First-principles data

freestanding Al$_{2}$O$_{3}$ thin film with (100) surfaces and 6 cation layers derived from the bulk θ structure (C2/m), indexed using lattice parameters 11.8, 2.9 and 5.6 Å, 2×1 simulation cell, 2 H$_{2}$O per 33 Å² added to each of the two surfaces; PBEsol on r2SCAN+rVV10 geometries (remark: not checked against measurements); E − E(bulk R$\bar{3}$c corundum + free H$_{2}$O) at 0 K 91.0 meV per cation; energy of the crystal that it was cut from relative to the bulk α (corundum, R-3c) phase 94.7 meV per cation